First-principles data

According to DFT (r2SCAN), ordered Mo0.25W0.75 (Immm, No. 71) (in the TaW3 lattice) has an electronic density of states near the Fermi level (within about 0.2 eV) of 0.446 states/eV per atom and an average vF of 7.382 10⁵ m/s.